DFT results

C_{O} in A-type lanthanum oxide (spin-polarized, total moment 1 μB at charge state -1 and 0 μB at charge state -2) was studied in HISS, where its mass-weighted displacement ΔQ between the charge states (-1/-2) equals 2.19 amu^½ Å and its largest displacement of an atom between the charge states (-1/-2) equals 0.06 Å.
2-atom magnesium nucleus on α-cristobalite SiO2(101) bearing 4.9 single (non-geminal) silanols per nm² (lowest-energy structure lying parallel to the surface) was studied in r2SCAN+rVV10, where its shortest Mg-Mg distance within the cluster equals 3.34 Å, its shortest distance to a surface O atom equals 2.21 Å, its net Bader charge on the cluster equals 0.31 e, its net Hirshfeld spin moment on the cluster equals 0.0 μB and its adhesion energy against the free cluster frozen in this shape (positive if bound) equals 0.46 eV.